Crystal  Space group  Functional  Formation energy per atom [eV/atom]
rhombohedral Cd₂YSbO₆  R3, no. 146  MACE-MPA-0 (machine-learned potential)  -2.01
BaTl2As2  R-3m  DFT (PBEsol)  -0.41
rhombohedral BaMoF₆  R3̄m, no. 166  HSE06 hybrid DFT  -3.20
tetragonal Ba₄SnP  P4/mmm, no. 123  DFT-LDA  -0.72
Ba2SrCaC4O12  Pm  MACE-MPA-0+D3(BJ) (machine-learned potential)  -2.49
tetragonal Zr₂AuAg  P4mm, no. 99  DFT (PBEsol)  -0.37
orthorhombic TiTa₂NbC₄  Pmm2, no. 25  DFT (PBEsol)  -0.77
trigonal KRhS₂  P3̄m1, no. 164  DFT (PBEsol)  -0.83
monoclinic ordered Ga₀.₂₅Al₀.₇₅As₀.₇₅Sb₀.₂₅  Cm, no. 8  PET-OMat-S (machine-learned potential)  -0.36
K2AgOBr  P4/mmm  GAM  -1.06
cubic CrSn₄  Im3̄m, no. 229  MACE-MPA-0 (machine-learned potential)  0.15
tetragonal ordered GaP₀.₇₅Sb₀.₂₅  I4̄2m, no. 121  PET-OMat-S (machine-learned potential)  -0.31